Simulation summary

compound  space group  case  theory  remark  defect formation energy [eV]
CsAu3S2 (cesium gold sulfide)  P-3m1  neutral missing Cs atom, 36-atom cell, chemical potentials of the pure elements  r²SCAN  doubtful  3.85
Ti4N3  I4/mmm  neutral Ti vacancy (5-fold site), 35-atom cell, Ti-rich  N12  doubtful: it includes the strain energy of another functional's geometry  4.73